Calculated properties

Q: What does ωB97M-V/SMD//B3LYP-D4 give for the first intermediate in the aqueous cleavage of the Ge-Ge bond of Ge(GeH3)(OH)2-GeH3 (a cluster model of germanium) by F⁻ (6 further explicit waters, etchant at 1 mol/L, associative path; at this point: adduct)?
A: The bond order (Wiberg) of the Ge–Ge linkage to the departing fragment is 0.93, the IAO partial charge of the central Ge is 0.94 e, the IAO charge on the leaving Ge is 0.25 e and the Ge-F Wiberg bond order (new bond) is 0.27.